{"compound": "pristine molybdenum (110) substrate", "system": "surface Mo atom (bonded to 10 Mo, and to 2 C and Co of the adsorbate; 0.2 Å above the adsorbate-free surface's top heavy atom) beside intact adsorbed dicobalt hexacarbonyl tert-butylacetylene, areal coverage of 0.65 per square nanometer", "method": "RPBE ΔSCF on r2SCAN+rVV10 geometries", "remark": "its lab check passed, but had no case like this; partly dissociated, with a bond stretched by over 18%", "core-level Mo 3d5/2 binding energy (from the Fermi level, calibrated to one measured line) [eV]": 227.94, "core-level Mo 3d5/2 binding-energy shift (relative to the substrate's own line) [eV]": 0.04}